Computed values

magnesium monoxide, titanium-on-magnesium substitution paired with a sodium-on-magnesium substitution, charge -1, spin 1, approx. C2v; r²SCAN on HSE06 geometries; total net spin on magnesium atoms: 0.06 electrons; total net spin on sodium atoms: 0.00 electrons; total net spin on oxygen atoms: 0.27 electrons; total net spin on titanium atoms: 1.67 electrons